r2SCAN ΔSCF on r2SCAN+rVV10 geometries run on clean (110) surface of RuAl, Ru atom (in O3Ru; bonded to 3 O, and to 2 Ru of the surface) of reacted RuO4 (split into O2Ru (on Al and Ru) and 2 × O (on Al and Ru)), coverage 1.00 per nm² (remark: its lab check passed, but had no case like this; other products may be lower; less sure for a transition metal in a compound) finished: core-level Ru 3d5/2 binding-energy shift (relative to the substrate's own line) = 2.28 eV, initial-state part of the Ru 3d5/2 shift (relative to the substrate's own line) = 2.34 eV, final-state (screening) part of the Ru 3d5/2 shift (relative to the substrate's own line) = -0.06 eV